Simulation summary

Calculations on the reaction Al(C2H5)* + 2 F* → Al vacancy + AlF2(C2H5)(g) at a top Al atom (originally bonded to 6 F) on α-AlF3(01-12) at its sixfold site (1.92 nm² cell) with rev-vdW-DF2//r²SCAN+rVV10 (remark: not checked against measurements) yield a desorption energy (E<sub>des</sub>) of the etch product of 4.52 eV.
With r²SCAN on r²SCAN+rVV10 geometries, we obtain for a Si atom (in Cl2Si; bonded to 2 Cl, and to 3 N of the surface) of the adsorbed product of the step SiCl3* → SiCl2* + Cl* (earlier: Si2Cl6 dissociates at its bond to SiCl3; SiCl3 = trichlorosilyl) on bare (0001) β-Si<sub>3</sub>N<sub>4</sub> (adsorption density 0.67 nm⁻²) (remark: the surface is metastable, as it has a lower form; the product may have lower forms) a Bader charge on Si in the ground state of 2.91 e, a Bader charge of Si with the core hole (hole charge included) of 2.32 e and a Bader electrons gained by the adsorbate upon core-hole creation (overestimates the charge transfer) of 0.87.
Calculations on a single Pd adatom on a free monolayer of MoS2, with one top S in 16 missing (prior to any reaction with the substrate) with GGA-PBEsol (remark: the same calculation in r2SCAN+rVV10 missed its lab check) yield an energy required to remove the adatom from the surface to vacuum as a free atom of 4.58 eV.
Calculations on migration of the Ag interstitial in cubic boron nitride (path: the lowest for long-range travel, charge 0) with r²SCAN (remark: not checked against measurements) yield an activation energy for migration of 2.95 eV, a ΔV<sub>m</sub> (> 0 if the migration barrier rises under compression) of 0.1 Å^3, a strain derivative of the migration barrier for biaxial strain in the (001) plane (tensile positive), minimum over orientations of -29 meV/%, a highest slope of migration energy vs. tensile biaxial strain in the (001) plane among hop orientations of 25 meV/%, a min. dE_m/dε over orientations (uniaxial stress ∥ [110], tensile ε > 0) of -297 meV/% and a largest (most positive) strain coefficient of the migration energy among orientations, under uniaxial tension along [110] of 267 meV/%.